Calculations on HfWO4 in P-421m with mBEEF yield a mean atomic volume of 11.8 Å^3/atom.
With HSE06 hybrid DFT, we obtain for AgFe₂GaTe₄ in Aem2, No. 39 (remark: not the ground state) a largest local magnetic moment (spin contribution) of 3.543 μ_B.
Calculations on SrY₂Cl₈ in P4/mmm, No. 123 with r2SCAN meta-GGA yield a Debye temperature from elastic constants of 259.6 K.
With DFT (PBEsol), we obtain for Ti8P2Sb5As in Fmm2 a N(E) within ~0.4 eV of E_F of 0.754 states/eV per atom.
Calculations on NaAg2GaCl6 in R3 with DD-PBE0 yield a calculated band gap of 4.19 eV.
Calculations on CrN₂ in P6̄m2, No. 187 with vdW-DF3-opt1 yield a Voigt–Reuss–Hill shear modulus of 250.3 GPa, a Hill-averaged Young's modulus of 604.5 GPa, a C11 of 550.3 GPa, a C12 of 166.4 GPa and a C13 of 157.4 GPa.
Calculations on Al₂CS in P4̄m2, No. 115 with DFT (PBEsol) yield a calculated band gap of 0.33 eV.
With DFT (PBEsol), we obtain for FeCo2Pt4Ni in P2/m (-1% biaxial strain in the (100) plane) a magnetic moment of 1.07 μB/atom.
With r2SCAN meta-GGA, we obtain for Ru8Ag in I4/mmm (on the lattice of Ni8Ag) a N(E) within ~0.2 eV of E_F of 0.648 states/eV per atom.
Calculations on CaTiPb2O6 in P4mm (+1.5% biaxial strain in the (001) plane, other dimensions held) with HSE06 hybrid DFT yield a calculated lowest direct bandgap of 2.855 eV.
With DFT (PBEsol), we obtain for Co₂Au₁₀InSn₃ in Cm, No. 8 (spins antiparallel between neighbouring (110) planes) a mean atomic volume of 17.6 Å^3/atom.
Calculations on PICl₆ in P4̄2₁m, No. 113 (at a pressure of 4 GPa) with PBEsol+D3(BJ) yield a calculated lowest direct bandgap of 2.477 eV.
Calculations on MnCu₄Zn₅ in P4/mmm, No. 123 with DFT-LDA yield a calculated band gap of 0.00 eV.
With HSE06 hybrid DFT, we obtain for ScAl₆GaN₈ in P3m1, No. 156 (uniaxially strained by +3.6% along [0001]) an energy at which optical absorption first reaches 10 per micrometre of 4.945 eV, a reflectivity R(λ = 589 nm) of 13.10 %, a real part of the complex refractive index at 589 nm of 2.134, a k (589 nm) of 0.000, a real part of the complex refractive index at 193 nm of 2.542 and a k (193 nm) of 0.535.
Calculations on MnHgSSe in P3m1, No. 156 with DFT-LDA (remark: not the ground state) yield a magnetic moment of 1.23 μB/atom.
With DFT (PBEsol), we obtain for TiNi₄Zn₂Ge in P4/mmm, No. 123 a bulk elastic modulus of 178 GPa.
Calculations on CsKNaP in P3̄m1, No. 164 with DFT-LDA yield a mean atomic volume of 31.2 Å^3/atom.
With r2SCAN meta-GGA, we obtain for Zn₂RhAl₃ in R3̄m, No. 166 (at a pressure of 10 GPa) a C33 of 302.1 GPa, a C44 of 73.53 GPa, a Poisson's ratio ν_H in the Hill approximation of 0.303, a longitudinal wave velocity of the polycrystalline aggregate of 6.360 km s⁻¹, a v_t (polycrystal) of 3.380 km s⁻¹ and a Debye temperature from elastic constants of 464.0 K.
Calculations on Ag₃CuSe₂ in R32, No. 155 with HSEsol yield a calculated lowest direct bandgap of 0.752 eV.
With HSE06 hybrid DFT, we obtain for Cu2HgSiO4 in Pmn21 (-2.25% uniaxial strain along [010]) a calculated lowest direct bandgap of 0.246 eV.
Calculations on ZrPdSi in Pnma with r2SCAN meta-GGA yield a mean atomic volume of 16.4 Å^3/atom.
With r2SCAN meta-GGA, we obtain for TaOsAgO₆ in P312, No. 149 ((0001) in-plane biaxial strain of +2%) a magnetic moment of 0.22 μB/atom.
Calculations on orthorhombic tridymite (SiO₂) in C222₁, No. 20 (biaxially strained by +2.4% in the (010) plane, cell otherwise fixed) with TM yield an E(ε) − E(0) of 1.098 meV/atom and a mean in-plane stress σ_∥ (positive = tensile) of 0.881 GPa.
With HSE06 hybrid DFT, we obtain for Cd₃Zn₂STe₄ in R3m, No. 160 a calculated band gap of 0.99 eV.